Computed values

- HfTiSe3Te (space group P21/m), Nb substituting for Ti, 1 in 4: r2SCAN+rVV10 (remark: doubtful: it includes the strain energy of another functional's geometry) energy of substitution 1.21 eV
- ordered Cu2Te0.5Se2.5 (space group No. 59), neutral vacant Te site, 40-atom cell, from the pure elements: DFT (r2SCAN) E_form 0.40 eV
- Zr5AgSn3 (space group No. 193), neutral vacant Sn site, 36-atom cell, from the pure elements: PET-OMat-S (machine-learned potential) E_form 3.48 eV
- SiAs, neutral As-on-Si antisite (site 2 of 3) in a sheet, 36-atom cell, As-rich: mBEEF (remark: doubtful: it includes the strain energy of another functional's geometry) E_form 1.00 eV